Relaxed structures from a DFT study of SiMe4 adsorbed on 4H-SiC(0001), with one H on each top Si atom

They can include metastable forms and reference structures, such as a clean host or a free molecule. Learned potentials proposed many of the starting structures, and made any amorphous part.

A slab (C52H36Si49), relaxed in r2SCAN+rVV10 with the first 36 atoms held:
137
Lattice="10.6518 0 0 -5.3259 9.2248 0 0 0 32" pbc="T T F"
H 0 0 5
H 5.326 0 5
H 2.663 1.537 5
H 7.989 1.537 5
H 0 3.075 5
H 5.326 3.075 5
H -2.663 4.612 5
H 2.663 4.612 5
H 0 6.15 5
H 5.326 6.15 5
H -2.663 7.687 5
H 2.663 7.687 5
C 0 0 6.098
C 5.326 0 6.098
C 2.663 1.537 6.098
C 7.989 1.537 6.098
C 0 3.075 6.098
C 5.326 3.075 6.098
C -2.663 4.612 6.098
C 2.663 4.612 6.098
C 0 6.15 6.098
C 5.326 6.15 6.098
C -2.663 7.687 6.098
C 2.663 7.687 6.098
Si 3.551 0 6.729
Si 8.877 0 6.729
Si 0.888 1.537 6.729
Si 6.213 1.537 6.729
Si -1.775 3.075 6.729
Si 3.551 3.075 6.729
Si 0.888 4.612 6.729
Si 6.213 4.612 6.729
Si -1.775 6.15 6.729
Si 3.551 6.15 6.729
Si -4.438 7.687 6.729
Si 0.888 7.687 6.729
C 3.551 0 8.617
C 8.877 0 8.617
C 0.888 1.537 8.617
C 6.214 1.537 8.617
C -1.775 3.075 8.617
C 3.551 3.075 8.617
C 0.888 4.612 8.617
C 6.214 4.612 8.617
C -1.775 6.15 8.617
C 3.551 6.15 8.617
C -4.438 7.687 8.617
C 0.888 7.687 8.617
Si 0 0 9.246
Si 5.326 0 9.246
Si 2.663 1.537 9.246
Si 7.989 1.537 9.246
Si 0 3.075 9.246
Si 5.326 3.075 9.246
Si -2.663 4.612 9.246
Si 2.663 4.612 9.246
Si 0 6.15 9.246
Si 5.326 6.15 9.246
Si -2.663 7.687 9.246
Si 2.663 7.687 9.246
C 0 0 11.129
C 5.326 0 11.129
C 2.663 1.537 11.129
C 7.989 1.537 11.129
C 0 3.075 11.129
C 5.326 3.075 11.129
C -2.663 4.612 11.129
C 2.663 4.612 11.129
C 0 6.149 11.129
C 5.326 6.15 11.129
C -2.663 7.687 11.129
C 2.663 7.687 11.13
Si 1.776 0 11.764
Si 7.101 0 11.764
Si -0.887 1.537 11.764
Si 4.439 1.537 11.764
Si 1.776 3.075 11.764
Si 7.101 3.074 11.764
Si -0.887 4.612 11.764
Si 4.439 4.612 11.764
Si -3.55 6.149 11.764
Si 1.776 6.149 11.764
Si -0.887 7.687 11.764
Si 4.438 7.687 11.764
C 1.776 0 13.656
C 7.101 0 13.656
C -0.887 1.538 13.656
C 4.439 1.537 13.656
C 1.776 3.075 13.656
C 7.102 3.074 13.656
C -0.887 4.612 13.656
C 4.439 4.612 13.656
C -3.55 6.149 13.656
C 1.775 6.149 13.656
C -0.887 7.687 13.655
C 4.438 7.687 13.656
Si 0 0 14.271
Si 5.326 0 14.274
Si 2.664 1.538 14.273
Si 7.989 1.537 14.274
Si 0.001 3.075 14.274
Si 5.327 3.075 14.274
Si -2.662 4.611 14.273
Si 2.664 4.612 14.274
Si 0 6.149 14.274
Si 5.326 6.149 14.271
Si -2.662 7.687 14.271
Si 2.663 7.687 14.273
H 0 0.002 15.762
H 2.665 1.54 15.763
H 7.991 1.536 15.764
H 0.001 3.073 15.764
H 5.327 3.077 15.764
H -2.66 4.608 15.762
H 2.665 4.613 15.764
H 5.324 6.148 15.761
H -0.002 6.15 15.764
H -2.659 7.686 15.761
H 2.661 7.687 15.763
H -0.002 9.224 15.764
H 7.107 6.106 17.524
H 4.444 7.705 17.578
H -3.5 9.218 17.56
C 7.106 6.117 18.616
C 4.487 7.694 18.67
C -3.489 9.175 18.651
H -2.505 6.061 18.945
H 1.373 0.868 19.021
H 6.602 5.207 18.953
H 3.929 6.819 19.011
H 3.963 8.584 19.028
H -2.444 9.178 18.97
Si -4.391 7.654 19.272
C -4.365 7.631 21.145
H 5.769 6.753 21.538
H -3.342 7.61 21.526
H -4.854 8.516 21.559

A slab (C52H36Si49), relaxed in r2SCAN+rVV10 with the first 36 atoms held:
137
Lattice="10.6518 0 0 -5.3259 9.2248 0 0 0 32" pbc="T T F"
H 0 0 5
H 5.326 0 5
H 2.663 1.537 5
H 7.989 1.537 5
H 0 3.075 5
H 5.326 3.075 5
H -2.663 4.612 5
H 2.663 4.612 5
H 0 6.15 5
H 5.326 6.15 5
H -2.663 7.687 5
H 2.663 7.687 5
C 0 0 6.098
C 5.326 0 6.098
C 2.663 1.537 6.098
C 7.989 1.537 6.098
C 0 3.075 6.098
C 5.326 3.075 6.098
C -2.663 4.612 6.098
C 2.663 4.612 6.098
C 0 6.15 6.098
C 5.326 6.15 6.098
C -2.663 7.687 6.098
C 2.663 7.687 6.098
Si 3.551 0 6.729
Si 8.877 0 6.729
Si 0.888 1.537 6.729
Si 6.213 1.537 6.729
Si -1.775 3.075 6.729
Si 3.551 3.075 6.729
Si 0.888 4.612 6.729
Si 6.213 4.612 6.729
Si -1.775 6.15 6.729
Si 3.551 6.15 6.729
Si -4.438 7.687 6.729
Si 0.888 7.687 6.729
C 3.551 0 8.617
C 8.877 0 8.617
C 0.888 1.537 8.617
C 6.214 1.537 8.617
C -1.775 3.075 8.617
C 3.551 3.075 8.617
C 0.888 4.612 8.617
C 6.214 4.612 8.617
C -1.775 6.15 8.617
C 3.551 6.15 8.617
C -4.438 7.687 8.617
C 0.888 7.687 8.617
Si 0 0 9.246
Si 5.326 0 9.246
Si 2.663 1.537 9.246
Si 7.989 1.537 9.246
Si 0 3.075 9.246
Si 5.326 3.075 9.246
Si -2.663 4.612 9.246
Si 2.663 4.612 9.246
Si 0 6.149 9.246
Si 5.326 6.15 9.246
Si -2.663 7.687 9.246
Si 2.663 7.687 9.246
C 0 -0.001 11.129
C 5.326 0 11.129
C 2.663 1.537 11.129
C 7.989 1.537 11.129
C 0 3.074 11.129
C 5.326 3.074 11.129
C -2.663 4.612 11.13
C 2.663 4.612 11.129
C 0 6.149 11.129
C 5.326 6.149 11.129
C -2.663 7.687 11.129
C 2.663 7.687 11.129
Si 1.776 0 11.764
Si 7.101 -0.001 11.764
Si -0.887 1.537 11.764
Si 4.438 1.537 11.764
Si 1.776 3.075 11.764
Si 7.101 3.074 11.764
Si -0.887 4.612 11.764
Si 4.438 4.612 11.764
Si -3.551 6.15 11.764
Si 1.776 6.149 11.764
Si -0.887 7.687 11.764
Si 4.438 7.687 11.764
C 1.775 0 13.656
C 7.101 -0.001 13.656
C -0.887 1.536 13.655
C 4.438 1.537 13.656
C 1.776 3.074 13.656
C 7.101 3.074 13.656
C -0.887 4.612 13.656
C 4.438 4.612 13.655
C -3.551 6.15 13.656
C 1.776 6.149 13.656
C -0.887 7.687 13.655
C 4.438 7.687 13.656
Si 0 -0.001 14.274
Si 5.326 0 14.274
Si 2.663 1.537 14.274
Si 7.99 1.536 14.272
Si 0 3.073 14.272
Si 5.325 3.075 14.272
Si -2.663 4.612 14.269
Si 2.663 4.612 14.274
Si 5.325 6.149 14.273
Si 0 6.15 14.273
Si -2.662 7.687 14.273
Si 2.663 7.687 14.274
H 0 -0.001 15.764
H 5.327 0 15.764
H 2.663 1.537 15.764
H 7.993 1.535 15.762
H 0 3.07 15.762
H 5.323 3.076 15.763
H -2.663 4.611 15.759
H 2.663 4.612 15.764
H 5.323 6.147 15.763
H 0 6.153 15.763
H -2.659 7.688 15.763
H 2.663 7.687 15.764
H 7.096 3.044 17.56
H -0.866 4.602 17.564
H 7.091 6.153 17.571
C 7.114 3.063 18.652
C -0.895 4.601 18.656
C 7.103 6.121 18.663
H 7.612 2.15 18.988
H 6.079 3.024 18.998
H -0.345 3.721 18.998
H -0.353 5.486 19
H 6.065 6.145 19.004
H -3.063 7.036 19.013
Si 7.992 4.593 19.283
C 7.992 4.586 21.155
H 8.506 3.706 21.549
H 6.975 4.58 21.552
H -2.154 5.469 21.555

A slab (C52H36Si49), relaxed in r2SCAN+rVV10 with the first 36 atoms held:
137
Lattice="10.6518 0 0 -5.3259 9.2248 0 0 0 32" pbc="T T F"
H 0 0 5
H 5.326 0 5
H 2.663 1.537 5
H 7.989 1.537 5
H 0 3.075 5
H 5.326 3.075 5
H -2.663 4.612 5
H 2.663 4.612 5
H 0 6.15 5
H 5.326 6.15 5
H -2.663 7.687 5
H 2.663 7.687 5
C 0 0 6.098
C 5.326 0 6.098
C 2.663 1.537 6.098
C 7.989 1.537 6.098
C 0 3.075 6.098
C 5.326 3.075 6.098
C -2.663 4.612 6.098
C 2.663 4.612 6.098
C 0 6.15 6.098
C 5.326 6.15 6.098
C -2.663 7.687 6.098
C 2.663 7.687 6.098
Si 3.551 0 6.729
Si 8.877 0 6.729
Si 0.888 1.537 6.729
Si 6.213 1.537 6.729
Si -1.775 3.075 6.729
Si 3.551 3.075 6.729
Si 0.888 4.612 6.729
Si 6.213 4.612 6.729
Si -1.775 6.15 6.729
Si 3.551 6.15 6.729
Si -4.438 7.687 6.729
Si 0.888 7.687 6.729
C 3.551 0 8.617
C 8.877 0 8.617
C 0.888 1.537 8.617
C 6.214 1.537 8.617
C -1.775 3.075 8.617
C 3.551 3.075 8.617
C 0.888 4.612 8.617
C 6.214 4.612 8.617
C -1.775 6.15 8.617
C 3.551 6.15 8.617
C -4.438 7.687 8.617
C 0.888 7.687 8.617
Si 0 0 9.246
Si 5.326 0 9.246
Si 2.663 1.537 9.246
Si 7.989 1.537 9.246
Si 0 3.075 9.246
Si 5.326 3.075 9.246
Si -2.663 4.612 9.246
Si 2.663 4.612 9.246
Si 0 6.15 9.246
Si 5.326 6.15 9.246
Si -2.663 7.687 9.246
Si 2.663 7.687 9.246
C 0 0 11.129
C 5.326 0 11.13
C 2.663 1.537 11.13
C 7.989 1.537 11.129
C 0 3.075 11.129
C 5.326 3.075 11.13
C -2.663 4.612 11.129
C 2.663 4.612 11.129
C 0 6.149 11.13
C 5.326 6.149 11.129
C -2.663 7.687 11.129
C 2.663 7.687 11.129
Si 1.776 0 11.764
Si 7.101 0 11.764
Si -0.888 1.537 11.764
Si 4.438 1.537 11.765
Si 1.775 3.075 11.764
Si 7.101 3.075 11.764
Si -0.888 4.612 11.765
Si 4.438 4.612 11.764
Si -3.55 6.15 11.764
Si 1.775 6.149 11.764
Si -0.887 7.687 11.764
Si 4.438 7.687 11.763
C 1.776 0 13.656
C 7.101 0 13.655
C -0.888 1.537 13.656
C 4.438 1.537 13.657
C 1.775 3.074 13.657
C 7.101 3.075 13.656
C -0.888 4.612 13.657
C 4.438 4.612 13.656
C -3.55 6.15 13.656
C 1.775 6.149 13.656
C -0.887 7.687 13.656
C 4.438 7.687 13.655
Si 0 0 14.271
Si 5.327 0 14.274
Si 2.663 1.537 14.274
Si 7.989 1.538 14.273
Si 0 3.074 14.274
Si 5.326 3.075 14.274
Si -2.663 4.612 14.274
Si 2.663 4.612 14.273
Si 0.001 6.15 14.274
Si 5.326 6.149 14.271
Si -2.662 7.687 14.273
Si 2.663 7.687 14.271
H 0.001 0 15.761
H 2.661 1.535 15.765
H 7.988 1.539 15.762
H 0 3.072 15.765
H 5.326 3.077 15.765
H 2.662 4.611 15.763
H 7.987 4.614 15.765
H 5.326 6.148 15.761
H 0.003 6.15 15.765
H -2.661 7.687 15.763
H 2.662 7.688 15.761
H 0.003 9.223 15.765
H 8.875 0.032 17.597
H 3.533 6.145 17.603
H -4.42 7.68 17.6
C 8.894 0.01 18.689
C 3.543 6.175 18.695
C 6.203 7.682 18.692
H 7.858 0.053 19.036
H 9.395 0.92 19.028
H 4.024 5.259 19.045
H 2.504 6.155 19.033
H -3.911 6.794 19.036
H -3.894 8.559 19.034
Si 4.437 7.699 19.318
C 4.435 7.705 21.191
H 4.938 6.821 21.591
H 3.417 7.713 21.586
H 4.949 8.585 21.585

A slab (C52H36Si49), relaxed in r2SCAN+rVV10 with the first 36 atoms held:
137
Lattice="10.6518 0 0 -5.3259 9.2248 0 0 0 32" pbc="T T F"
H 0 0 5
H 5.326 0 5
H 2.663 1.537 5
H 7.989 1.537 5
H 0 3.075 5
H 5.326 3.075 5
H -2.663 4.612 5
H 2.663 4.612 5
H 0 6.15 5
H 5.326 6.15 5
H -2.663 7.687 5
H 2.663 7.687 5
C 0 0 6.098
C 5.326 0 6.098
C 2.663 1.537 6.098
C 7.989 1.537 6.098
C 0 3.075 6.098
C 5.326 3.075 6.098
C -2.663 4.612 6.098
C 2.663 4.612 6.098
C 0 6.15 6.098
C 5.326 6.15 6.098
C -2.663 7.687 6.098
C 2.663 7.687 6.098
Si 3.551 0 6.729
Si 8.877 0 6.729
Si 0.888 1.537 6.729
Si 6.213 1.537 6.729
Si -1.775 3.075 6.729
Si 3.551 3.075 6.729
Si 0.888 4.612 6.729
Si 6.213 4.612 6.729
Si -1.775 6.15 6.729
Si 3.551 6.15 6.729
Si -4.438 7.687 6.729
Si 0.888 7.687 6.729
C 3.551 0 8.617
C 8.877 0 8.617
C 0.888 1.537 8.617
C 6.214 1.537 8.617
C -1.775 3.075 8.617
C 3.551 3.075 8.617
C 0.888 4.612 8.617
C 6.214 4.612 8.617
C -1.775 6.15 8.617
C 3.551 6.15 8.617
C -4.438 7.687 8.617
C 0.888 7.687 8.617
Si 0 0 9.246
Si 5.326 0 9.246
Si 2.663 1.537 9.246
Si 7.989 1.537 9.245
Si 0 3.075 9.246
Si 5.326 3.075 9.246
Si -2.663 4.612 9.246
Si 2.663 4.612 9.246
Si 0 6.149 9.246
Si 5.326 6.15 9.246
Si -2.663 7.687 9.246
Si 2.663 7.687 9.246
C 0 -0.001 11.129
C 5.326 0 11.129
C 2.663 1.537 11.129
C 7.989 1.537 11.129
C 0 3.075 11.129
C 5.326 3.075 11.13
C -2.663 4.612 11.129
C 2.663 4.612 11.13
C 0 6.149 11.129
C 5.326 6.149 11.13
C -2.663 7.687 11.129
C 2.663 7.687 11.129
Si 1.776 0 11.764
Si 7.101 -0.001 11.763
Si -0.887 1.537 11.763
Si 4.438 1.537 11.764
Si 1.775 3.075 11.765
Si 7.101 3.075 11.763
Si -0.887 4.612 11.764
Si 4.438 4.612 11.765
Si -3.551 6.15 11.764
Si 1.775 6.149 11.764
Si -0.888 7.687 11.764
Si 4.438 7.687 11.764
C 1.776 0 13.656
C 7.101 -0.001 13.655
C -0.887 1.537 13.655
C 4.439 1.537 13.657
C 1.775 3.075 13.657
C 7.101 3.075 13.655
C -0.888 4.612 13.657
C 4.438 4.612 13.657
C 1.775 6.149 13.657
C -3.551 6.15 13.656
C -0.888 7.686 13.656
C 4.438 7.687 13.657
Si 0.001 0 14.272
Si 2.663 1.537 14.274
Si 7.989 1.537 14.268
Si 0 3.074 14.273
Si 5.326 3.075 14.273
Si -2.664 4.613 14.272
Si 2.663 4.612 14.274
Si 0 6.149 14.274
Si 5.326 6.15 14.274
Si -2.663 7.687 14.273
Si 2.663 7.687 14.273
Si 0 9.223 14.272
H 0.005 0.002 15.762
H 2.664 1.536 15.765
H 7.988 1.536 15.759
H -0.001 3.072 15.764
H 5.329 3.075 15.764
H 2.663 4.612 15.765
H 7.985 4.615 15.762
H -0.001 6.149 15.765
H 5.326 6.151 15.765
H -2.663 7.687 15.764
H 2.661 7.688 15.764
H 0 9.22 15.762
H 8.995 0.038 17.584
H 6.195 1.391 17.617
H 8.762 3.14 17.593
C 9.01 0.074 18.675
C 6.238 1.365 18.709
C 8.741 3.121 18.685
H 10.055 0.144 18.988
H 5.784 0.425 19.033
H -0.885 3.254 19.036
H 8.161 3.986 19.017
H 3.291 8.346 19.04
H 5.615 2.181 19.082
Si 8.004 1.518 19.315
C 8.026 1.513 21.188
H 7.593 0.593 21.587
H 9.046 1.593 21.572
H 7.454 2.351 21.594
